First-principles data

* Zr3Hf3C4N2 (space group No. 150): optB88-vdW (remark: doubtful: it includes the strain energy of another functional's geometry) HfZrN2–HfZrC2 mixing energy (P-6m2 endmembers as reference) 10.53 meV per atom